Simulation summary

CdZn(SCN)4 [I-4]
functional: r2SCAN
energy separation between the two highest valence bands: 0.01 eV

cubic K2SnBr6 [Fm-3m]
functional: r²SCAN+rVV10
energy separation between the two highest valence bands: 0.00 eV

RbTl2AsBr6 [R-3]
functional: r²SCAN+rVV10
energy separation between the two highest valence bands: 0.17 eV

LaSnF7 [P21]
functional: r2SCAN
energy separation between the two highest valence bands: 0.00 eV